First-principles data

monoclinic HfO₂ in P2₁/c, Y_Hf–Ta_Hf center, charge -1, spin 1/2, about C1 symmetry, nucleus: O with 1 Ta at 2.03 Å and 2 Hf at 2.07 to 2.12 Å, 2.03 Å from the atom with the most spin by HSE06 → principal ¹⁷O hyperfine value (smallest in size) -2.61 MHz, principal ¹⁷O hyperfine value (middle in size) 6.39 MHz, principal ¹⁷O hyperfine value (largest in size) 8.40 MHz, core-polarization part of the isotropic ¹⁷O hyperfine coupling 0.74 MHz
monoclinic ZrO₂ in P2₁/c, point defect Y_Zr, charge 0, spin 1/2, about C1 symmetry, nucleus: O with 3 Zr at 2.06 to 2.18 Å, 2.68 Å from the atom with the most spin by HSE06 (remark: a lower, rearranged state exists) → principal ¹⁷O hyperfine value (smallest in size) 0.56 MHz, principal ¹⁷O hyperfine value (middle in size) 0.72 MHz, principal ¹⁷O hyperfine value (largest in size) -30.9 MHz, core-polarization part of the isotropic ¹⁷O hyperfine coupling 8.89 MHz
alpha-Al₂O₃, Zn_Al–C_Al center, charge +1, spin 1/2, about C1 symmetry, nucleus: O with 3 Al at 1.77 to 1.87 Å, 2.58 Å from the atom with the most spin by HSE06 → principal ¹⁷O hyperfine value (smallest in size) -2.82 MHz, principal ¹⁷O hyperfine value (middle in size) -2.88 MHz, principal ¹⁷O hyperfine value (largest in size) -24.0 MHz, core-polarization part of the isotropic ¹⁷O hyperfine coupling 5.46 MHz
rutile GeO2 in P42/mnm, Al on Ge's site next to Si on Ge's site, charge 0, spin 1/2, about Cs symmetry, nucleus: O with 1 Si at 1.78 Å and 2 Ge at 1.90 to 1.95 Å, 2.54 Å from the atom with the most spin, mean of 2 alike by HSE06 → principal ¹⁷O hyperfine value (smallest in size) 2.19 MHz, principal ¹⁷O hyperfine value (middle in size) 2.35 MHz, principal ¹⁷O hyperfine value (largest in size) -15.1 MHz, core-polarization part of the isotropic ¹⁷O hyperfine coupling 4.58 MHz
HfZrO4 in Pc, Al on Hf's site next to Ti on Hf's site, polar orthorhombic phase, Hf and Zr in alternate (001) planes, charge 0, spin 1/2, about C1 symmetry, nucleus: O with 1 Al at 1.87 Å, 1 Zr at 2.25 Å and 1 Ti at 2.71 Å, with the most spin by HSE06 (remark: a lower, rearranged state exists) → principal ¹⁷O hyperfine value (smallest in size) 65.0 MHz, principal ¹⁷O hyperfine value (middle in size) 65.7 MHz, principal ¹⁷O hyperfine value (largest in size) -275 MHz, core-polarization part of the isotropic ¹⁷O hyperfine coupling 97.8 MHz
ZrSiO4 in I41/amd, Y on Zr's site, charge +1, spin 1, about C1 symmetry, nucleus: O with 1 Si at 1.66 Å and 2 Zr at 2.22 to 2.29 Å, 6.87 Å from the atom with the most spin by HSE06 → principal ¹⁷O hyperfine value (smallest in size) 2.55 MHz, principal ¹⁷O hyperfine value (middle in size) 3.26 MHz, principal ¹⁷O hyperfine value (largest in size) -80.5 MHz, core-polarization part of the isotropic ¹⁷O hyperfine coupling 23.5 MHz
bixbyite In2O3 in Ia-3, Te on O's site, charge +1, spin 1/2, about C1 symmetry, nucleus: O with 3 In at 2.18 to 2.22 Å and 1 Te at 2.25 Å, 2.25 Å from the atom with the most spin by HSE06 (remark: this charge is never the stable one) → principal ¹⁷O hyperfine value (smallest in size) -113 MHz, principal ¹⁷O hyperfine value (middle in size) -114 MHz, principal ¹⁷O hyperfine value (largest in size) -238 MHz, core-polarization part of the isotropic ¹⁷O hyperfine coupling 34.8 MHz
sinoite (Si₂N₂O), O_N–B_Si center, charge -1, spin 1/2, about C1 symmetry, nucleus: O with 2 Si at 1.60 to 1.64 Å, 2.92 Å from the atom with the most spin by HSE06 (remark: this charge is never the stable one) → principal ¹⁷O hyperfine value (smallest in size) -43.3 MHz, principal ¹⁷O hyperfine value (middle in size) -43.4 MHz, principal ¹⁷O hyperfine value (largest in size) -68.0 MHz, core-polarization part of the isotropic ¹⁷O hyperfine coupling 5.80 MHz